Simulation summary

A (001) slab of InMgSc3 (I4mm) was studied in r²SCAN+rVV10, where its γ_surf equals 1.18 J m-2. Sc5Sb3S (P63/mcm) was studied in DFT-r2SCAN, where its density equals 5.39 g cm⁻³, its E_compound − E_competing phases equals 4 meV atom⁻¹, its cohesive energy equals 4.69 eV/atom and its DOS at the Fermi level equals 0.62 per eV per atom. K2Mg3P4Si (C222) was studied in DFT-HSE06, where its calculated minimum direct energy gap equals 2.46 eV, its density equals 2.06 g cm⁻³ and its E_compound − E_competing phases equals 30 meV atom⁻¹. PbPd5Se2 (I4/mmm) was studied in DFT-r2SCAN, where its density equals 9.71 g cm⁻³, its E_compound − E_competing phases equals 36 meV atom⁻¹, its cohesive energy equals 3.86 eV/atom and its DOS at the Fermi level equals 0.49 per eV per atom. Al6MgO10 (Cm) was studied in DFT-HSE06, where its E_form equals -3.10 eV/atom. Ca4IrO6 (R-3c) was studied in DFT-HSE06, where its calculated minimum direct energy gap equals 1.39 eV, its density equals 5.31 g cm⁻³ and its E_compound − E_competing phases equals 22 meV atom⁻¹. A (100) slab of O7Pb3Ti2 (I4/mmm) (against: Si) was studied in r²SCAN+rVV10 (remark: the crystal distorts in a learned potential), where its semi-local DFT ionization potential (IP) equals 4.89 eV and its EA (semi-local DFT) equals 3.12 eV. Within r²SCAN+rVV10, the (130) surface of CsZnInSe3 (Cmcm) (remark: perhaps lowered by a distortion) is found to have a γ_surf of 0.33 J m-2.